First-principles data

clean (0001) surface of cobalt, surface Co atom (bonded to 9 Co, and to Cl of the adsorbate; 0.1 Å above the adsorbate-free surface's top heavy atom; one of 5 alike) beside the adsorbed product of the step TiCl4 → TiCl3* + Cl*, coverage 1.19 per nm²
functional: r²SCAN+rVV10
remark: the product may have lower forms
shortest Co–Co bond length: 2.44 Å
Co-Co bond length (max): 2.51 Å
surface–adsorbate Co–Cl bond length: 2.58 Å